First-principles data

crystal & case & functional & remark & molecular adsorption energy (negative if bound) [eV] \\
\hline
bare W(110) & MoOF4 adsorbed on a full inhibitor layer of butanethiol (bound by BuSH → C4H9* + S* + ½ H2; 2.7 per nm²), less one molecule per cell,, 1.48 nm² cell & rev-vdW-DF2//r2SCAN+rVV10 & not checked against measurements & -3.45 \\